DFT results

## Al3B4N5As2 in Imm2
PET-OMAD-S (machine-learned potential) results
modulus of rigidity (Hill average): 116.1 GPa
aggregate Young's modulus Y (VRH): 291.4 GPa
Poisson's ratio (Hill): 0.255
vL (polycrystal): 9.222 km s⁻¹
polycrystalline transverse sound velocity: 5.287 km s⁻¹
ΘD (elastic): 816.4 K

## tetragonal GdZn₂SiGe in P4/nmm
MACE-MPA-0 (machine-learned potential) results
modulus of rigidity (Hill average): 31.68 GPa
aggregate Young's modulus Y (VRH): 83.80 GPa
maximum zone-centre vibrational frequency of the computational cell: 325.8 1/cm
E − E(P4/mmm ordering): 11.59 meV atom⁻¹
Poisson's ratio (Hill): 0.323
vL (polycrystal): 4.138 km s⁻¹

## orthorhombic MgCd₂SSe₂ in Imm2
DFT-PBEsol results
modulus of rigidity (Hill average): 15.91 GPa
aggregate Young's modulus Y (VRH): 43.41 GPa
Poisson's ratio (Hill): 0.364
vL (polycrystal): 4.007 km s⁻¹
polycrystalline transverse sound velocity: 1.852 km s⁻¹

## monoclinic FeCo₃Si₂ in C2/m
MACE-MPA-0 (machine-learned potential) results
remark: doubtful
modulus of rigidity (Hill average): 57.63 GPa
aggregate Young's modulus Y (VRH): 158.7 GPa
C11: 375.9 GPa
C12: 196.2 GPa
C13: 110.3 GPa
C33: 364.1 GPa

## tetragonal VAg₃ in I4/mmm
MACE-MPA-0 (machine-learned potential) results
remark: not the ground state
modulus of rigidity (Hill average): 32.19 GPa
aggregate Young's modulus Y (VRH): 85.87 GPa
C11: 110.8 GPa
C12: 76.45 GPa
C13: 73.32 GPa
C33: 107.1 GPa

## trigonal In₃NP₂ in P3m1
DFT-r2SCAN results
modulus of rigidity (Hill average): 34.44 GPa
aggregate Young's modulus Y (VRH): 90.27 GPa
C11: 128.4 GPa
C12: 54.36 GPa
C13: 48.16 GPa
C33: 159.2 GPa

## rhombohedral CuScO₂
PBEsol+U results
modulus of rigidity (Hill average): 44.56 GPa
aggregate Young's modulus Y (VRH): 121.2 GPa
C11: 218.6 GPa
C12: 71.14 GPa
C13: 99.54 GPa

## orthorhombic Ti₃Ir₂NiPb₂Si in Amm2
SevenNet-l3i5 (machine-learned potential) results
modulus of rigidity (Hill average): 21.73 GPa
aggregate Young's modulus Y (VRH): 61.10 GPa
Poisson's ratio (Hill): 0.406
vL (polycrystal): 3.560 km s⁻¹
polycrystalline transverse sound velocity: 1.417 km s⁻¹
ΘD (elastic): 183.9 K

## cubic ordered KCd₀.₅Zn₀.₅F₃ in Fm3̄m, in the unit cell of Rb₂CdZnF₆
PET-MAD-S 1.6 (machine-learned potential) results
modulus of rigidity (Hill average): 25.96 GPa
aggregate Young's modulus Y (VRH): 68.48 GPa
C11: 115.6 GPa
C12: 36.81 GPa
C44: 19.51 GPa
Poisson's ratio (Hill): 0.319

## monoclinic Lu₂Si₂Se₇ in C2/m
DFT-r2SCAN results
modulus of rigidity (Hill average): 24.45 GPa
aggregate Young's modulus Y (VRH): 63.57 GPa
Poisson's ratio (Hill): 0.300
vL (polycrystal): 4.038 km s⁻¹
polycrystalline transverse sound velocity: 2.158 km s⁻¹

## Rb2TlAs in Amm2
DFT-PBEsol results
modulus of rigidity (Hill average): 6.98 GPa
aggregate Young's modulus Y (VRH): 18.19 GPa
Poisson's ratio (Hill): 0.303
vL (polycrystal): 2.266 km s⁻¹
polycrystalline transverse sound velocity: 1.204 km s⁻¹

## In2TeSe in P3m1
PET-OMat-S+D3(BJ) (machine-learned potential) results
modulus of rigidity (Hill average): 13.90 GPa
aggregate Young's modulus Y (VRH): 35.56 GPa
C11: 55.01 GPa
C12: 21.30 GPa
C13: 15.34 GPa
C33: 35.25 GPa